MnTcO3 in R3c, rhombohedral, transition: Néel / PBE force theorem, Monte Carlo / Néel temperature from the magnetic force theorem: 575 K
Li3Mn5N8 in R-3m, rhombohedral / r2SCAN meta-GGA / E_f: -0.53 eV/atom
LiOsF6 in R-3 / r2SCAN meta-GGA / ρ_calc: 5.16 g/cm³ / energy relative to the most stable decomposition products: -122 meV per atom / cohesive energy: 4.24 eV/atom
Li7Rh in Fm-3m, cubic / r2SCAN meta-GGA / E_f: 0.01 eV/atom
La2GaI2 in P-3m1, trigonal / vdW-DF-cx / ρ_calc: 5.57 g/cm³ / energy relative to the most stable decomposition products: 112 meV per atom / density of states at the Fermi level: 0.46 per eV per atom
Cs2AgTaS4 in C2, start: r²SCAN / GW (G0W0 from r²SCAN) / theoretical E_gap: 4.11 eV
Ti2NiAl5Si2 in I4/mmm, tetragonal, nonmagnetic calculation / r2SCAN meta-GGA / volume per atom: 14.3 Å³ per atom
Sr2AuBi in Fm-3m, cubic, nonmagnetic calculation / r²SCAN+rVV10 / ρ_calc: 7.80 g/cm³ / cohesive energy: 3.53 eV/atom